DFT results

Q: What does DFT-PBEsol give for Ti substituting for Nb in Nb2MoCo (space group Fm-3m) (1 in 16)?
A: The density of states N(E) averaged over approximately EF ± 0.4 eV is 0.821 states/eV per atom, the spin polarization near the Fermi level is 19.32 %, the net μ_spin per cell is 7.336 μ_B and the largest on-site spin moment is 0.973 μ_B.

Q: What does DFT-PBEsol give for the (001) surface plane of strontium tin sulfide Sr2SnS3 (space group #15) (d_slab = 4.0 Å)?
A: The surface energy γ is 0.60 J m⁻².

Task: estimate the DFT-r2SCAN result for the (10-10) surface plane of intermetallic Pd5Sn (space group #155) (d_slab = 4.2 Å).
Answer: nearest-neighbor distance averaged over all atoms 2.675 Å, extent of the slab's atomic coordinates along the surface normal 2.683 Å and minimum atomic pair distance r_min 2.600 Å

Q: What does r²SCAN+D3(BJ)-ATM give for KInGe2O6 (space group #15)?
A: The theoretical maximum gap around the Fermi energy is 3.308 eV and the theoretical gap between the highest occupied and lowest unoccupied levels is 3.308 eV.

Q: What does DFT-HSE06 give for the (110) surface of NbIrCuAl (space group F-43m) (8.7 Å film)?
A: The theoretical band gap is 0.00 eV.

Q: What does DFT (LDA) give for ordered Ta0.25Nb0.75Ir2 (space group #1) (remark: doubtful: it includes the strain energy of another functional's geometry)?
A: The enthalpy of formation is -0.54 eV atom⁻¹.

Q: What does HSE12s give for Au on the Sn site (Au_Sn) in NiAs-type SnCu (1/16 substitution)?
A: The density of states N(E) averaged over approximately EF ± 0.4 eV is 0.265 states/eV per atom.

Q: What does DFT-PBEsol give for a neutral Si vacancy (V_Si) (site 11 of 14) in ordered Sn0.0625Ge0.0625Si0.875 (space group #1) (48 atoms per supercell)?
A: The theoretical gap between the highest occupied and lowest unoccupied levels is 0.000 eV.

Task: estimate the DFT (LDA) result for a neutral K-on-Ag antisite (K_Ag) in rubidium potassium silver antimonide Rb2KAg3Sb2 (space group #166) (32-site supercell, all Δμ = 0 relative to the elemental phases).
Answer: formation energy E_f 0.27 eV

Task: estimate the PET-OMat-S (machine-learned potential) result for intermetallic CoPtNi2Al2 (space group #99) (remark: without LO-TO splitting).
Answer: top zone-centre optical mode 325 cm^-1

Q: What does r²SCAN+D3(BJ)-ATM give for the (100) surface plane of scandium hafnium tantalum oxide ScHfTaO6 (space group #102) (d_slab = 4.8 Å)?
A: The ionization potential is 8.03 eV.

Task: estimate the rev-vdW-DF2 result for Au on the Pb site (Au_Pb) (site 2 of 2) in lead tin mercury selenide Pb3Sn2HgSe6 (space group #2) (1/9 substitution) (remark: doubtful: it includes the strain energy of another functional's geometry).
Answer: substitution energy 1.73 eV